Simulation summary

[DFT-HSE06] Mg-In-Sn compound MgIn6Sn5 in Cmmm, no. 65: calculated band gap = 0.00 eV